{"compound": "ordered Ge1.5Si1.5C2", "space_group": "R3m", "method": "r2SCAN meta-GGA", "formation enthalpy [eV atom⁻¹]": 0.64}
{"compound": "Ca2PdAu3Cd2", "space_group": "P3m1", "method": "optB88-vdW", "remark": "doubtful: it includes the strain energy of another functional's geometry", "formation enthalpy [eV atom⁻¹]": -0.66}
{"compound": "BaCuPTe4", "space_group": "I-4", "method": "r2SCAN meta-GGA", "formation enthalpy [eV atom⁻¹]": -0.52}
{"compound": "Au3Ag4Cu2Sb3", "space_group": "P3m1", "method": "HSE06 hybrid DFT", "formation enthalpy [eV atom⁻¹]": 0.14}
{"compound": "ZrPdCuIn", "space_group": "F-43m", "method": "DFT (PBEsol)", "formation enthalpy [eV atom⁻¹]": -0.52}
{"compound": "Ga4Al3Sb2As5", "space_group": "R3m", "method": "HSE06 hybrid DFT", "remark": "doubtful: it includes the strain energy of another functional's geometry", "formation enthalpy [eV atom⁻¹]": -0.42}
{"compound": "K2CdGeSe3S", "space_group": "P2", "method": "DFT (PBEsol)", "formation enthalpy [eV atom⁻¹]": -0.80}
{"compound": "ScCrIr6", "space_group": "P4/mmm", "method": "SevenNet-l3i5 (machine-learned potential)", "formation enthalpy [eV atom⁻¹]": -0.41}